{"formula": "PbSnGe2Te4", "sg": "R3m", "case": "temperature: 300", "xc": "Boltzmann equation in PET-MAD, on a structure that the potential relaxed and DFT didn't", "mean lattice thermal conductivity at 300 K by the Boltzmann equation in a learned potential [W/(m K)]": 1.12, "lattice thermal conductivity in its best direction at 300 K by the Boltzmann equation in a learned potential [W/(m K)]": 1.29, "lattice thermal conductivity in its worst direction at 300 K by the Boltzmann equation in a learned potential [W/(m K)]": 0.79, "ratio of the best direction's lattice thermal conductivity to the worst's at 300 K by the Boltzmann equation in a learned potential": 1.63, "mean lattice thermal conductivity with one isotope of each element at 300 K by the Boltzmann equation in a learned potential [W/(m K)]": 1.13, "mean width of the phonons, as a share of their frequency, at 300 K by the Boltzmann equation in a learned potential [%]": 3.55}
{"formula": "WC-type vanadium nitride", "sg": "P-6m2", "case": "spin-orbit: if heavy", "xc": "r2SCAN", "phonon-limited resistivity at 300 K along the best direction in r2SCAN, with any correction for spin-orbit coupling [μΩ cm]": 19.39, "ratio of the highest to the lowest resistivity by direction in r2SCAN, with any correction for spin-orbit coupling": 1.10, "phonon-limited resistivity at 77 K by Ziman's formula in r2SCAN, with any correction for spin-orbit coupling [μΩ cm]": 0.64, "rise of the phonon-limited resistivity with temperature at 300 K [% per K]": 0.578, "Drude lifetime of the electrons at 300 K in r2SCAN, with any correction for spin-orbit coupling [fs]": 94.9, "plasma energy in r2SCAN, with any correction for spin-orbit coupling [eV]": 1.61}
{"formula": "lead thorium telluride (PbThTe3)", "sg": "Fddd", "case": "temperature: 300", "xc": "Boltzmann equation in r2SCAN", "mean lattice thermal conductivity at 300 K by the Boltzmann equation in r2SCAN [W/(m K)]": 0.64, "lattice thermal conductivity in its worst direction at 300 K by the Boltzmann equation in r2SCAN [W/(m K)]": 0.48, "share of the lattice thermal conductivity that is tunnelling between modes at 300 K by the Boltzmann equation in r2SCAN [%]": 15.47}
{"formula": "Ir2Os2LaSrSi4", "sg": "P4mm", "xc": "r2SCAN", "calculated band gap [eV]": 0.00}
{"formula": "lead(II) oxide(100) surface", "sg": "Ibam", "xc": "r2SCAN", "surface energy [J/m2]": 0.05}
{"formula": "zinc tungsten oxide (ZnW6O12)", "sg": "R-3", "xc": "r2SCANh", "calculated least direct gap [eV]": 2.07, "calculated band gap with spin-orbit coupling [eV]": 2.05, "density [g/cm³]": 9.99}
{"formula": "bismuth vanadate", "sg": "C2", "xc": "r2SCAN", "shear modulus [GPa]": 21, "Young's modulus [GPa]": 48}
{"formula": "Ag3TaTe4", "sg": "P-43m", "case": "temperature: 300", "xc": "Boltzmann equation in r2SCAN+rVV10", "mean lattice thermal conductivity at 300 K by the Boltzmann equation in r2SCAN [W/(m K)]": 2.18, "lattice thermal conductivity in its worst direction at 300 K by the Boltzmann equation in r2SCAN [W/(m K)]": 2.18, "ratio of the best direction's lattice thermal conductivity to the worst's at 300 K by the Boltzmann equation in r2SCAN": 1.00, "mean width of the phonons, as a share of their frequency, at 300 K by the Boltzmann equation in r2SCAN [%]": 2.15, "share of the lattice thermal conductivity that is tunnelling between modes at 300 K by the Boltzmann equation in r2SCAN [%]": 2.35}
{"formula": "GeSi7O16", "sg": "P3121", "xc": "HSE06", "electronic permittivity": 2.35, "lowest optical vibration at Γ [cm⁻¹]": 46, "highest vibration at Γ, with the longitudinal shift [cm⁻¹]": 1238}
{"formula": "actinium aluminum nitride (AcAlN2)", "sg": "P212121", "xc": "r2SCAN", "electronic permittivity": 6.21, "lowest optical vibration at Γ [cm⁻¹]": 59, "highest vibration at Γ, with the longitudinal shift [cm⁻¹]": 791, "mean frequency of the polar vibrations [cm⁻¹]": 179}
{"formula": "lanthanum bismuth oxide (LaBi5O9)", "sg": "Cm", "xc": "r2SCAN+rVV10 with the gap of HSE06, with independent particles", "highest principal long-wave refractive index": 2.42, "energy of the single oscillator that stands for its dispersion [eV]": 6.2}
{"formula": "FeSb2O4F11", "sg": "P1", "xc": "r2SCAN+U+rVV10", "bulk modulus [GPa]": 17}